With r2SCAN (Freysoldt), we obtain for lone Al in HfO2 at Δμ(O) = −3 eV a thermodynamic trap depth for the first electron of 0.000 eV, an optical trap energy of the first electron of 0.000 eV and an E_bind of 0.000 eV.